First-principles data

r2SCAN+rVV10 predicts that Tm5Te8 in C2/m (remark: 4f moments left out) has a total magnetic moment per atom of 0.00 μB/atom.
r2SCAN meta-GGA gives IrPt$_{8}$Ga$_{7}$Sn$_{8}$ in F-43m a total magnetic moment per atom of 0.00 μB/atom.
r2SCAN+U predicts that Ca7Ce8Re8GaH48 in Imm2 (remark: the magnetic order is undecided) has a total magnetic moment per atom of 0.10 μB/atom.
r2SCAN meta-GGA gives Sr$_{24}$YIr$_{7}$O$_{48}$ in P-1 (remark: the magnetic order is undecided) a total magnetic moment per atom of 0.05 μB/atom.
r2SCAN+rVV10 gives Hf$_{5}$CuSb$_{3}$ in P6$_{3}$/mcm a total magnetic moment per atom of 0.00 μB/atom.
r2SCAN meta-GGA predicts that Hf$_{2}$CoPd in C2/m has a total magnetic moment per atom of 0.00 μB/atom.
B3LYP gives MgZn$_{15}$O$_{16}$ in Cm a total magnetic moment per atom of 0.00 μB/atom.
DFT (PBEsol) gives Hf5MoN6 in C2/m a total magnetic moment per atom of 0.00 μB/atom.